Simulation summary

- beta-Ga2O3 in C2/m, interstitial Cl, in the lowest form on its migration path: PBEsol (remark: a rival form or path lies close; not checked against measurements) minimum principal component of the elastic dipole tensor, charge state +1, Fermi level at the valence band maximum (positive for expansion) 13.8 eV, intermediate principal component of the defect elastic dipole in charge state +1, Fermi energy at the valence-band maximum, positive for a defect that expands the host 16.8 eV, elastic dipole tensor, max. principal value (q = +1, EF at VBM, > 0 for expansion) 34.0 eV
- diamond cubic Si in Fd-3m, B on Si's site next to Ga on Si's site, in its lowest form at each charge: HSEsol minimum principal component of the elastic dipole tensor, charge state -1, Fermi level at the valence band maximum (positive for expansion) -12.2 eV, intermediate principal component of the defect elastic dipole in charge state -1, Fermi energy at the valence-band maximum, positive for a defect that expands the host -6.5 eV, elastic dipole tensor, max. principal value (q = -1, EF at VBM, > 0 for expansion) -6.5 eV
- wurtzite GaN, Ge at the Ga position, ground-state structure at each charge state q: DD-r²SCAN (remark: not checked against measurements) minimum principal component of the elastic dipole tensor, charge state +1, Fermi level at the valence band maximum (positive for expansion) -3.0 eV, intermediate principal component of the defect elastic dipole in charge state +1, Fermi energy at the valence-band maximum, positive for a defect that expands the host -0.2 eV, elastic dipole tensor, max. principal value (q = +1, EF at VBM, > 0 for expansion) -0.2 eV
- monoclinic HfZrO4 in Pc, W at the Hf position next to a Zr vacancy, ordered alloy, lowest-energy configuration for each charge state: DD-r²SCAN (remark: the supercell may bias an open shell's anisotropy; not checked against measurements) minimum principal component of the elastic dipole tensor, charge state -3, Fermi level at the valence band maximum (positive for expansion) 0.5 eV, intermediate principal component of the defect elastic dipole in charge state -3, Fermi energy at the valence-band maximum, positive for a defect that expands the host 10.5 eV, elastic dipole tensor, max. principal value (q = -3, EF at VBM, > 0 for expansion) 12.6 eV
- InGaZnO4 in P2/m, Al on Zn's site next to a vacancy of Zn, with its cations ordered, in its lowest form at each charge: HSE06 (remark: not checked against measurements) minimum principal component of the elastic dipole tensor, charge state -1, Fermi level at the valence band maximum (positive for expansion) -9.6 eV, intermediate principal component of the defect elastic dipole in charge state -1, Fermi energy at the valence-band maximum, positive for a defect that expands the host -5.9 eV, elastic dipole tensor, max. principal value (q = -1, EF at VBM, > 0 for expansion) -5.0 eV
- polar orthorhombic HfO2 in Pca2_1, W at the Hf position, ground-state structure at each charge state q: DD-r²SCAN (remark: the supercell may bias an open shell's anisotropy; not checked against measurements) minimum principal component of the elastic dipole tensor, charge state +1, Fermi level at the valence band maximum (positive for expansion) -9.1 eV, intermediate principal component of the defect elastic dipole in charge state +1, Fermi energy at the valence-band maximum, positive for a defect that expands the host -7.0 eV, elastic dipole tensor, max. principal value (q = +1, EF at VBM, > 0 for expansion) -4.0 eV
- B20 CoSi in P213, Li on Co's site: r2SCAN (remark: not checked against measurements) lowest principal elastic dipole moment (positive sign: defect expands the lattice) 2.5 eV, median of the three elastic dipole tensor eigenvalues (positive when the crystal tends to expand) 2.5 eV, largest principal value of the elastic dipole tensor (positive for lattice expansion) 5.2 eV
- alpha-Al2O3 in R-3c, Si on Al's site next to a vacancy of O, in its lowest form at each charge: r2SCAN (remark: the supercell may bias an open shell's anisotropy; not checked against measurements) minimum principal component of the elastic dipole tensor, charge state -2, Fermi level at the valence band maximum (positive for expansion) 3.7 eV, intermediate principal component of the defect elastic dipole in charge state -2, Fermi energy at the valence-band maximum, positive for a defect that expands the host 20.6 eV, elastic dipole tensor, max. principal value (q = -2, EF at VBM, > 0 for expansion) 37.3 eV
- zircon-type HfSiO4, B at the Si position next to an O vacancy, ground-state structure at each charge state q: DD-r²SCAN (remark: not checked against measurements) minimum principal component of the elastic dipole tensor, charge state +1, Fermi level at the valence band maximum (positive for expansion) -12.8 eV, intermediate principal component of the defect elastic dipole in charge state +1, Fermi energy at the valence-band maximum, positive for a defect that expands the host -11.2 eV, elastic dipole tensor, max. principal value (q = +1, EF at VBM, > 0 for expansion) -0.3 eV
- bixbyite In2O3 in Ia-3, N on O's site, in its lowest form at each charge: DD-r²SCAN (remark: not checked against measurements) minimum principal component of the elastic dipole tensor, charge state -1, Fermi level at the valence band maximum (positive for expansion) 3.6 eV, intermediate principal component of the defect elastic dipole in charge state -1, Fermi energy at the valence-band maximum, positive for a defect that expands the host 3.9 eV, elastic dipole tensor, max. principal value (q = -1, EF at VBM, > 0 for expansion) 4.1 eV
- beta-Si3N4 in P63/m, Mg on Si's site next to O on N's site, in its lowest form at each charge: DD-r²SCAN (remark: the supercell may bias an open shell's anisotropy; not checked against measurements) minimum principal component of the elastic dipole tensor, charge state +1, Fermi level at the valence band maximum (positive for expansion) 10.5 eV, intermediate principal component of the defect elastic dipole in charge state +1, Fermi energy at the valence-band maximum, positive for a defect that expands the host 12.3 eV, elastic dipole tensor, max. principal value (q = +1, EF at VBM, > 0 for expansion) 19.3 eV
- 4H-SiC in P6_3mc, Cl at the C position next to a H interstitial defect, ground-state structure at each charge state q: HSE06 (remark: not checked against measurements) lowest principal elastic dipole moment at charge 0 (positive sign: defect expands the lattice) 20.0 eV, second-largest principal component of the elastic dipole tensor for charge state 0 (positive if the defect expands the lattice) 20.1 eV, maximum eigenvalue of the elastic dipole tensor Pij for q = 0 (positive = expansive) 25.1 eV